First-principles data

At the r²SCAN+rVV10 level, Cl-covered Si(100) at 1.7 Cl atoms/nm², starting from the clean p(2×2) buckled-dimer surface (1.18 nm² surface cell) (remark: from a provisional projection) shows a mean Cl-Si ICOHP for added Cl bonded to 1 Si of -7.04 eV and a mean Cl-Si bond order (ICOBI) for added Cl bonded to 1 Si of 0.89.

According to r²SCAN+rVV10, structurally rearranged NH2- and NH-functionalized amorphous Si3N4 that has adsorbed 0.9 HCl molecules per square nanometer (1.16 nm² surface cell) (remark: a rebuilt layer, which a real surface needn't reach; from a provisional projection; one patch of a glass that a learned potential made) has a mean Cl-Si ICOHP for added Cl bonded to 1 Si of -7.17 eV and a mean Cl-Si bond order (ICOBI) for added Cl bonded to 1 Si of 0.80.

At the r²SCAN+rVV10 level, OH-passivated 4H-SiC(0001) (one ligand per surface Si) with 3.1 Si–OH sites per nm² converted to Si–Cl (0.98 nm² surface cell) (remark: from a provisional projection; on the hexagonally stacked one of this polytype's two terraces; the starting surface has a lower form) shows a mean Cl-Si ICOHP for added Cl bonded to 1 Si of -7.24 eV and a mean Cl-Si bond order (ICOBI) for added Cl bonded to 1 Si of 0.85.

At the r²SCAN+rVV10 level, a rearranged configuration of the OH-covered amorphous SiO2 surface after exchange of 0.7 OH groups per nm² for Cl (1.45 nm² surface cell) (remark: from a provisional projection; one patch of a glass that a learned potential made) shows a mean Cl-Si ICOHP for added Cl bonded to 1 Si of -8.36 eV and a mean Cl-Si bond order (ICOBI) for added Cl bonded to 1 Si of 0.92.